DFT results

compound	system	method	remark	result
(2×1) phase of H-covered Si(001)	band of the Ge-B stretch of BH2 bonded to Ge and Si (mixed with the twist of BH2 bonded to Ge and Si; one mode per cell) at the reacting site after the step BH3(g) + H* → BH2* + H2(g) (at a surface Ge atom next to Si), cell area 2.4 nm²	PBEsol	not checked against measurements; the product may have lower forms	IR intensity per cell with the field normal to the surface 0.4 km/mol
ZnS:Cd (8.33 cat%), layered hexagonal structure with the layers fixed flat	relaxed lattice parameters and positions (zero stress), one Zn44Cd4S48 SQS, no configurational averaging	r2SCAN	not checked against measurements	energy referenced to the wurtzite polymorph 332.5 meV per formula unit